DFT results

Within PBEsol, LaFe₂ in Fd-3m, cubic (FM) is found to have a net spin moment of 1.17 μ_B/atom. Within PBE, a sheet of CrSe₂ (uniaxially strained in-plane by +2%, normal to a shortest lattice vector) is found to have a net spin moment of 0.71 μ_B/atom. CaFeO₂ in P4/mmm, tetragonal was studied in SCAN, where its net spin moment equals 0.90 μ_B/atom. Within PBE, MnPdNi₂ in Pmmm, orthorhombic (with the lattice vectors of MnFeNi₂) is found to have a net spin moment of 0.00 μ_B/atom. Within PBE, TiV2NbO8 in Cmmm is found to have a net spin moment of 0.25 μ_B/atom. Within r2SCAN, Pb₂FeTaO₆ in Fm-3m, cubic (AFM, alternating (001) planes) is found to have a net spin moment of 0.00 μ_B/atom. Within r2SCAN, EuH₂ in Fm-3m, cubic is found to have a net spin moment of 2.32 μ_B/atom. KFeTe2 in C2/c (-1.5% biaxial strain in the (010) plane) was studied in PBE+U, where its net spin moment equals 0.00 μ_B/atom. Within PBEsol, Mn₃AlC in Pm-3m, cubic is found to have a net spin moment of 0.75 μ_B/atom. When Mn3AlC (Pm-3m) is measured, the saturation moment per atom is 0.756 μB. SbCrO3 in P4mm was studied in rev-vdW-DF2, where its net spin moment equals 0.00 μ_B/atom. Within PBE, V₃Ag₄Si₆ in I4/mmm, tetragonal is found to have a net spin moment of 0.00 μ_B/atom. Within vdW-DF-cx, NbMnPb in P-62m, hexagonal (with the lattice vectors of NbMnGe) is found to have a net spin moment of 0.24 μ_B/atom. ordered MgMnS₀.₅Se₀.₅Te in P4mm, tetragonal was studied in LDA (remark: not the ground state), where its net spin moment equals 1.22 μ_B/atom. Within PW91, CuCd₂ZnO₄ in P3m1, trigonal is found to have a net spin moment of 0.07 μ_B/atom. A sheet of MnBr₂ was studied in r2SCAN, where its net spin moment equals 1.67 μ_B/atom. Within PBEsol, MnGaSe2Cl in P2/m (remark: not the ground state) is found to have a net spin moment of 0.96 μ_B/atom. Ti₃Pb₃S₂O₂ in C2, monoclinic was studied in PBE, where its net spin moment equals 0.11 μ_B/atom. Within PBE, thortveitite-type Mn₂V₂O₇ ((100) plane strained biaxially by +1%) is found to have a net spin moment of 0.91 μ_B/atom. Within PBEsol, Pd₂MnPt₃Ni₂ in Cmmm, orthorhombic is found to have a net spin moment of 0.65 μ_B/atom. Within PBE+U, Li₄VO₄ in Cmcm, orthorhombic is found to have a net spin moment of 0.11 μ_B/atom. Within rSCAN, GdPt₄In in F-43m, cubic (+1.5% (001) biaxial strain, out-of-plane dimension fixed) is found to have a net spin moment of 1.18 μ_B/atom. TiAl3N4 in P-43m was studied in rVV10, where its net spin moment equals 0.09 μ_B/atom. RbCrF₅ in P1, triclinic was studied in r2SCAN, where its net spin moment equals 0.00 μ_B/atom. CoFe in Pm-3m, cubic (at 6 gigapascals) was studied in PBEsol, where its net spin moment equals 2.23 μ_B/atom. Experiment gives CoFe (Pm-3m) at ambient pressure a saturation moment per atom of 2.4 μB (nearly complete atomic order). Within rev-vdW-DF2, NiPSe₃ in R3, rhombohedral ((0001) plane strained biaxially by -1.5%) is found to have a net spin moment of 0.00 μ_B/atom. Be₃CuO₄ in Amm2, orthorhombic was studied in PBE+U, where its net spin moment equals 0.12 μ_B/atom. Na₈Ag₆Mn₂O₉ in P-3, trigonal was studied in PBE+U, where its net spin moment equals 0.00 μ_B/atom. Within PBE, MgLa12Fe6 in Immm is found to have a net spin moment of 0.10 μ_B/atom. CoAg₂Al₃ in P3m1, trigonal (FM) was studied in PBEsol, where its net spin moment equals 0.17 μ_B/atom. Within LDA, schafarzikite-type CoSb₂O₄ is found to have a net spin moment of 0.43 μ_B/atom. Within PBE+U, TaMn₃B₄O₁₂ in R32, rhombohedral is found to have a net spin moment of 0.70 μ_B/atom. Within r2SCAN, TiCo in Pm-3m (remark: not the ground state; doubtful) is found to have a net spin moment of 0.43 μ_B/atom.